1. Fe-Ni compound Fe₇Ni (Im-3m), biaxial ε_∥ = +1.6%, (111) plane: DFT-PBE magnetization M 2.32 μB per atom